First-principles data

tetragonal HfPd<sub>2</sub>Al<sub>5</sub> (space group I4/mmm, tetragonal) was studied in r2SCAN, where its bare Drude plasma energy equals 3.98 eV, its minimum principal-axis bare plasma energy ħω_p,min equals 2.86 eV, its energy of the lowest plasmon mode equals 17.11 eV, its opaque-surface solar absorptance α<sub>sol</sub> equals 43 %, its luminous transmittance of a 10 nm thick film equals 17 % and its hyperbolic bandwidth equals 0.00 eV. tetragonal V<sub>5</sub>Cr<sub>4</sub>Fe (space group P4/mmm, tetragonal) was studied in r2SCAN, where its bare Drude plasma energy equals 4.86 eV, its minimum principal-axis bare plasma energy ħω_p,min equals 4.14 eV, its energy of the lowest plasmon mode equals 10.43 eV, its opaque-surface solar absorptance α<sub>sol</sub> equals 42 %, its luminous transmittance of a 10 nm thick film equals 15 % and its hyperbolic bandwidth equals 0.00 eV.